Task: estimate the r2SCAN result for MoCo2Ni (space group Fmmm).
Answer: mass density 9.958 g/cm^3, average nearest-neighbor distance 2.511 angstrom and avg. distance from Mo to its 12 NNs 2.524 angstrom